| crystal | space group | method | remark | top optical phonon [cm-1] |
|---|---|---|---|---|
| ordered Sb2Se1.5S1.5 | P2_1/m | r2SCAN+rVV10 | without LO-TO splitting | 323 |
| SnMn5O12 | C2/m | r2SCAN+U+rVV10 | without LO-TO splitting | 637 |
| BaP4O11 | P2_1/c | DFT-r2SCAN | without LO-TO splitting | 1375 |
| cubic Mn3B7O13I boracite | - | r2SCAN+U | without LO-TO splitting | 1221 |
| AcGaIrO6 | P312 | DFT-r2SCAN | has imaginary modes; without LO-TO splitting | 736 |
| VBaN3 | Cmcm | DFT-r2SCAN | has imaginary modes; without LO-TO splitting | 1146 |
| Fe3MnCa4O10 | P2_1/c | r2SCAN+U | without LO-TO splitting | 734 |
| AgTbBaS3 | C2/m | r2SCAN+rVV10 | without LO-TO splitting | 297 |
| ordered InSb0.5P0.5 | I-42d | r2SCAN+rVV10 | without LO-TO splitting | 315 |
| SrCo3(P2O7)2 | P21/c | r2SCAN+U | without LO-TO splitting | 1211 |
| Al6Sr4O12Te sodalite | - | DFT-r2SCAN | without LO-TO splitting | 954 |
| Nb2SnBaO8 | C2/m | DFT-r2SCAN | has imaginary modes; without LO-TO splitting | 905 |